[r²SCAN on r²SCAN+rVV10 geometries] amorphous HfO₂ with 6.7 OH groups/nm², surface Hf atom (bonded to 6 O, and to O of the adsorbate; 3.0 Å below the adsorbate-free surface's top heavy atom) beside intact adsorbed H2O2, θ = 0.84 nm⁻² (remark: one small patch, and a learned potential made the glass): ground-state q_Bader(Hf) = 2.65 e, Bader charge on Hf in the core-hole state, including the charge of the hole = 2.80 e